Calculated properties

Compound	Symmetry	System	Functional	Remark	Result
Ga8 S2 Se5 Te1	Pm, No. 6	-	r2SCAN+D3(BJ)	-	calculated widest gap near the Fermi level 1.425 eV; calculated gap between filled and empty levels 1.425 eV
Pd1 Sn4	C2/m, No. 12	Pb_Sn center (site 3 of 3), 1-in-24 replacement	LDA	doubtful: it includes the strain energy of another functional's geometry	substitution energy 0.23 eV